Calculated properties

ilmenite-type MgSnO3 [R-3], (0001) surface, 14.3 Å film by DFT-PBE => CBM depth below vacuum 3.32 eV
NbO4Y [P2/c, No. 13], (001) facet, 7.9 Å slab by DFT-PBE => CBM depth below vacuum 3.41 eV
AgBiS [Pnma], (010) surface, 6.6 Å film by DFT-PBE => CBM depth below vacuum 4.30 eV
ordered Mg0.5Zn0.5O [P3m1, No. 156], (11-20) facet, 8.2 Å slab by PBEsol+D3(BJ) => CBM depth below vacuum 3.39 eV
4H-SiC [P63mc], (10-10) surface, 5.4 Å film, hydrogen-capped by DFT-PBEsol => CBM depth below vacuum 2.04 eV
MgCdS2 [P3m1], (11-20) surface, 8.2 Å film by LAK => CBM depth below vacuum 3.59 eV
CaH2O2, free-standing 2D crystal by WC => CBM depth below vacuum 1.17 eV
CdF2, sheet by PBE+D3(BJ) => CBM depth below vacuum 5.05 eV
BiGeScTe4, neutral scandium monovacancy (V_Sc) in a sheet, supercell size: 28 atoms by DFT-PBEsol (remark: doubtful: the cell, or its vacuum, may be too small for this result) => CBM depth below vacuum 5.30 eV
skippenite (Bi2Se2Te), free-standing 2D crystal, 1L by PBE0@PBE => CBM depth below vacuum 4.26 eV
zinc blende CdSe [F-43m, No. 216], (110) facet, 8.8 Å slab by DFT-PBEsol => CBM depth below vacuum 4.36 eV [experiment: CdSe (wurtzite, P63mc): electron affinity 4.95 eV (300 K)]
hexagonal GaTe, free-standing 2D crystal, 1L by PBE+D3 => CBM depth below vacuum 3.80 eV
Al2PAs [R3m], (11-20) surface, 5.9 Å film by DFT (LDA) => CBM depth below vacuum 5.20 eV
SSeW [R3m, No. 160], free-standing 2D crystal, 1L by SCAN (remark: doubtful) => CBM depth below vacuum 3.37 eV
ordered Cd0.5Zn0.5S [R3m, No. 160], (11-20) facet, 7.9 Å slab by HSE06@PBE => CBM depth below vacuum 3.73 eV
ordered Mg0.5Zn0.5Se [R3m, No. 160], (11-20) facet, 8.2 Å slab by DFT (LDA) => CBM depth below vacuum 3.89 eV
A-type Y2O3 [P-3m1], (11-20) surface, 3.6 Å film by RPBE => CBM depth below vacuum 1.15 eV [experiment: Y2O3 (Ia-3): electron affinity 1.84 eV]
zinc blende HgSe [F-43m, No. 216], (110) facet, 10.9 Å slab by r2SCAN+D3(BJ) => CBM depth below vacuum 4.90 eV
hexagonal GaInO3, (10-10) facet, 8.6 Å slab by DFT-PBEsol => CBM depth below vacuum 5.02 eV
CsCrCl3 [C2/m], (010) surface, 7.1 Å film by DFT-PBEsol (remark: not the ground state) => CBM depth below vacuum 3.37 eV
GaInS3 [R3c, No. 161], (11-20) facet, 12.7 Å slab by PBEsol+D3(BJ) => CBM depth below vacuum 5.00 eV
CdHgS4Zn2 [Cm, No. 8], (010) facet, 5.9 Å slab by HSE06@PBE => CBM depth below vacuum 3.71 eV
ordered W0.5Mo0.5Se2 [Pmma, No. 51], free-standing 2D crystal, thickness of 2 layers by optB88-vdW => CBM depth below vacuum 4.08 eV
t-HfO2, (100) facet, 9.0 Å slab by DFT-PBE => CBM depth below vacuum 1.94 eV [experiment: HfO2 (phase not stated): electron affinity 2.7 eV]